Calculated properties

formula & symmetry & system & functional & result & expt. \\
\hline
InAuSn & F-43m & - & HSE06 hybrid DFT & elastic constant C44 18.09 GPa; Poisson's ratio (Hill average) 0.379; longitudinal speed of sound in a polycrystal 3.101 km/s; transverse speed of sound in a polycrystal 1.371 km/s; elastic Debye temperature 158.7 K & - \\
orthorhombic Li$_{2}$TiO$_{3}$ & Cmmm & - & HSE06 hybrid DFT & density 3.329 g/cm³; mean distance to the nearest neighbour 1.960 Å; lattice constant a 3.954 Å; lattice constant b 9.349 Å; lattice constant c 2.961 Å; mean distance from the Ti site to its 6 nearest neighbours 1.962 Å & Li2TiO3 (C2/c): density = 3.43 g/cm³ \\
orthorhombic Cs$_{2}$HgBr & Cmcm & - & DFT (PBEsol) & lowest optical phonon at the zone centre (negative if imaginary) 13.27 cm⁻¹ & - \\
trigonal SnGeSi$_{4}$ & P3m1 & at 2 GPa & r2SCAN meta-GGA & change in volume -2.362 % & - \\